Simulation summary

According to r2SCAN, AgBaGe in Imm2, #44 has a bulk resistivity times mean free path along the axis where the product is largest of 87.2 ×10⁻¹⁶ Ω m². At the r2SCAN level, HfNZr in P3m1, #156 shows a bulk resistivity times mean free path along the axis where the product is largest of 12.5 ×10⁻¹⁶ Ω m² and a spin polarization of the current of 3 %. At the r2SCAN level, Al₉Ni₃Sc in R32, #155 shows a bulk resistivity times mean free path along the axis where the product is largest of 37.5 ×10⁻¹⁶ Ω m². At the r2SCAN level, LaPt₄Si in Cmcm, #63 shows a bulk resistivity times mean free path along the axis where the product is largest of 34.8 ×10⁻¹⁶ Ω m². According to r2SCAN, TaPt2Zn2 in Cmmm has a bulk resistivity times mean free path along the axis where the product is largest of 40.7 ×10⁻¹⁶ Ω m². According to r2SCAN, AlLa₁₂Ni₅ in Immm, #71 has a bulk resistivity times mean free path along the axis where the product is largest of 31.3 ×10⁻¹⁶ Ω m². According to r2SCAN, As₃PSc₈Se₃ in R3̄m, #166 has a bulk resistivity times mean free path along the axis where the product is largest of 25.8 ×10⁻¹⁶ Ω m². At the r2SCAN+U level, NiO₄RhZn in Imma, #74 shows a bulk resistivity times mean free path along the axis where the product is largest of 42.4 ×10⁻¹⁶ Ω m² and a spin polarization of the current of 100 %. At the r2SCAN+rVV10 level, iridium ditelluride (IrTe₂) in C2, #5 shows a bulk resistivity times mean free path along the axis where the product is largest of 183 ×10⁻¹⁶ Ω m². According to r2SCAN, Nb₅Sn₃Zn in P6₃/mcm, #193 has a bulk resistivity times mean free path along the axis where the product is largest of 24.0 ×10⁻¹⁶ Ω m². According to r2SCAN, Cu2Si in Cm has a bulk resistivity times mean free path along the axis where the product is largest of 13.4 ×10⁻¹⁶ Ω m². At the r2SCAN level, Pd₈Ru in I4/mmm, #139 shows a bulk resistivity times mean free path along the axis where the product is largest of 9.49 ×10⁻¹⁶ Ω m² and a spin polarization of the current of 34 %. At the r2SCAN level, Ag7Au3Sb in P3m1 shows a bulk resistivity times mean free path along the axis where the product is largest of 20.2 ×10⁻¹⁶ Ω m². According to r2SCAN, Ba₂Ca in Pnma, #62 has a bulk resistivity times mean free path along the axis where the product is largest of 86.5 ×10⁻¹⁶ Ω m². At the r2SCAN level, Cr₁₄VW in Cmmm, #65 shows a bulk resistivity times mean free path along the axis where the product is largest of 27.5 ×10⁻¹⁶ Ω m² and a spin polarization of the current of -2 %. According to r2SCAN, Ga₂MgRh₂ in P4/mbm, #127 has a bulk resistivity times mean free path along the axis where the product is largest of 15.1 ×10⁻¹⁶ Ω m².